Computed values

At the HSE level, monoclinic Ga3AsSe3 (space group Cm, monoclinic) shows a calculated energy band gap of 1.3 eV. As measured, Ga2.25As0.75Se2.25 (alloy, sphalerite, F-43m) has a band gap of 1.7 eV (conductivity and Hall vs temperature).

According to HSE, orthorhombic CuMg2AlSe4 (space group Pmn21, orthorhombic) has a calculated energy band gap of 2.8 eV.

According to HSE, orthorhombic TlCdI3 (space group Pnma, orthorhombic) has a calculated energy band gap of 2.8 eV.

At the HSE level, monoclinic CsHgHF6 (space group Cm, monoclinic) shows a calculated energy band gap of 2.0 eV.

According to DD-r2SCANH with spin-orbit coupling, monoclinic C6Te2F12 (space group P21/c, monoclinic) has a calculated energy band gap of 4.9 eV.

At the HSE level, ErBiO3 (space group Ibca) (remark: 4f levels left out) shows a calculated energy band gap of 3.2 eV.

At the HSE level, orthorhombic AlTeBr (space group Pnnm, orthorhombic) shows a calculated energy band gap of 3.7 eV.

At the evGW0 level, monoclinic Ag2HgSiSeS3 (space group Cm, monoclinic) shows a calculated energy band gap of 1.6 eV.

According to DD-r2SCANH with spin-orbit coupling, Li5InSe4 (space group Pmmn) has a calculated energy band gap of 4.0 eV.

At the r²SCAN level, orthorhombic MgSn2O5 (space group Cmcm, orthorhombic) shows a calculated energy band gap of 2.6 eV.

According to r2SCAN0, Y16Al15VO48 (space group P-1) has a calculated energy band gap of 4.6 eV.

At the G0W0 with spin-orbit coupling level, YBiTe3 (space group P21/m) shows a calculated energy band gap of 1.2 eV.